DFT results

When Zn4S2SeTe (Pm, no. 6) (-0.8% [100] uniaxial strain) is calculated with DFT-LDA, the average volume per atom is 21.4 Å³/atom.